Q: What does DFT-PBEsol give for VCu3 (I4/mmm) (fixed VNi3 cell) (remark: without LO-TO splitting)?
A: The top optical phonon is 333 cm⁻¹.

Task: estimate the DFT-HSE06 result for Ga2Al3P2Sb3 (R3m) (under 3 GPa) (remark: without LO-TO splitting).
Answer: top optical phonon 402 cm⁻¹

Task: estimate the DFT-r2SCAN result for InAlPSb (Pmc2_1) (remark: without LO-TO splitting).
Answer: top optical phonon 374 cm⁻¹

Task: estimate the MACE-MPA-0 (machine-learned potential) result for Cd2In2O5 (R3m) (remark: without LO-TO splitting).
Answer: top optical phonon 545 cm⁻¹

Q: What does DFT-PBEsol give for Y2Ru2Zn (Immm) (+2.4% shear, axes [010] and [100]) (remark: without LO-TO splitting)?
A: The top optical phonon is 223 cm⁻¹.

Q: What does Stillinger-Weber (force field) give for CdZn3Se3Te (Pmm2) (-1.2% uniaxial strain along [010]) (remark: without LO-TO splitting)?
A: The top optical phonon is 321 cm⁻¹.

Q: What does DFT-r2SCAN give for Bi4O7 (P-1) ((100) in-plane biaxial strain of -1.5%) (remark: without LO-TO splitting)?
A: The top optical phonon is 666 cm⁻¹.

Q: What does SevenNet-l3i5 (machine-learned potential) give for Zr3Sc3Ru2Pd4 (I4/mmm) ((110) in-plane biaxial strain of +0.8%) (remark: without LO-TO splitting)?
A: The top optical phonon is 231 cm⁻¹.